Calculated properties

compound & space group & system & method & remark & result \\
\hline
NbSSe & P6$_{3}$mc, no. 186 & 2D sheet, 1-layer & MS2 & - & near-Fermi-level density of states (DOS, window half-width ≈ 0.2 eV) 0.886 states/eV per atom \\
PtGe2 & Pnnm & - & RPBE & - & near-Fermi-level density of states (DOS, window half-width ≈ 0.2 eV) 0.345 states/eV per atom \\
TiGeSi(001) & C2/c, no. 15 & 8.6-Å-thick slab & PBEsol & - & near-Fermi-level density of states (DOS, window half-width ≈ 0.2 eV) 0.861 states/eV per atom \\
TiB & Pnma & - & LDA & - & near-Fermi-level density of states (DOS, window half-width ≈ 0.2 eV) 0.519 states/eV per atom \\
MnP-type PdSi(001) & Pnma, no. 62 & 9.1-Å-thick slab & r2SCAN+rVV10+SOC & doubtful & near-Fermi-level density of states (DOS, window half-width ≈ 0.2 eV) 0.426 states/eV per atom \\
Ta(001) & Im-3m, no. 229 & 16.4-Å-thick slab & AM05 & - & near-Fermi-level density of states (DOS, window half-width ≈ 0.2 eV) 1.099 states/eV per atom \\
MgPb & Pmma & - & LDA (VWN) & doubtful & near-Fermi-level density of states (DOS, window half-width ≈ 0.2 eV) 0.397 states/eV per atom \\
TaWMo & I4mm & - & PBEsol & - & near-Fermi-level density of states (DOS, window half-width ≈ 0.2 eV) 0.386 states/eV per atom; average Fermi velocity 8.086 10⁵ m/s \\
NbMo2 & Fmmm & (100) surface, 6.3 Å film & LDA & - & near-Fermi-level density of states (DOS, window half-width ≈ 0.2 eV) 1.362 states/eV per atom \\
α-Co(10-10) & - & 13.0-Å-thick slab & PBE & - & near-Fermi-level density of states (DOS, window half-width ≈ 0.2 eV) 0.947 states/eV per atom; spin polarisation near the Fermi level -66.99 %; largest atomic spin magnetic moment 1.799 μB \\
VRh$_{2}$Sn(100) & I4/mmm, no. 139 & 6.0-Å-thick slab & r2SCAN & - & near-Fermi-level density of states (DOS, window half-width ≈ 0.2 eV) 0.853 states/eV per atom; spin polarisation near the Fermi level 20.83 %; largest atomic spin magnetic moment 2.298 μB \\
CoAl$_{2}$(11-20) & P-3m1, no. 164 & 5.5-Å-thick slab & LDA & - & near-Fermi-level density of states (DOS, window half-width ≈ 0.2 eV) 0.937 states/eV per atom; spin polarisation near the Fermi level -31.59 %; largest atomic spin magnetic moment 0.818 μB \\
PdAuSn$_{8}$ & - & thin film exposing the (010) face, slab thickness of about 12 Å, indexed in the ordered cell, Sn atoms nearest the surface replaced with In & r2SCAN & doubtful & near-Fermi-level density of states (DOS, window half-width ≈ 0.2 eV) 0.434 states/eV per atom \\
CuO & P4$_{2}$/mmc, no. 131 & - & PBE & - & near-Fermi-level density of states (DOS, window half-width ≈ 0.2 eV) 0.551 states/eV per atom; average Fermi velocity 2.969 10⁵ m/s \\
WC-type MoN(11-20) & - & 10.0-Å-thick slab & r2SCAN & - & near-Fermi-level density of states (DOS, window half-width ≈ 0.2 eV) 0.472 states/eV per atom \\
Na$_{2}$AgSn(10-10) & P6$_{3}$/mmc, no. 194 & 12.6-Å-thick slab & PBE & - & near-Fermi-level density of states (DOS, window half-width ≈ 0.2 eV) 0.526 states/eV per atom \\
HfZrWN3 & Imm2 & - & LDA & - & near-Fermi-level density of states (DOS, window half-width ≈ 0.2 eV) 0.289 states/eV per atom \\
NbWO$_{4}$(010) & Cmmm, no. 65 & 7.0-Å-thick slab & LDA & - & near-Fermi-level density of states (DOS, window half-width ≈ 0.2 eV) 0.482 states/eV per atom \\
PdCoO$_{2}$ delafossite(11-20) & - & 7.2-Å-thick slab & PBEsol & - & near-Fermi-level density of states (DOS, window half-width ≈ 0.2 eV) 0.678 states/eV per atom \\
AuCd-type MoIr & - & - & r2SCAN & - & near-Fermi-level density of states (DOS, window half-width ≈ 0.2 eV) 0.658 states/eV per atom; average Fermi velocity 5.617 10⁵ m/s \\
InPb(11-20) & R-3m, no. 166 & 3.5-Å-thick slab & PBE & - & near-Fermi-level density of states (DOS, window half-width ≈ 0.2 eV) 0.684 states/eV per atom \\
Ti$_{3}$CN$_{2}$(001) & Immm, no. 71 & 13.5-Å-thick slab & PBEsol & - & near-Fermi-level density of states (DOS, window half-width ≈ 0.2 eV) 0.388 states/eV per atom \\
CoNiSi$_{2}$(110) & Pmm2, no. 25 & 6.5-Å-thick slab & LDA & - & near-Fermi-level density of states (DOS, window half-width ≈ 0.2 eV) 0.601 states/eV per atom; largest atomic spin magnetic moment 0.001 μB \\
MoAg & P21/m & (010) surface, 10.2 Å film & PBE & - & near-Fermi-level density of states (DOS, window half-width ≈ 0.2 eV) 0.647 states/eV per atom \\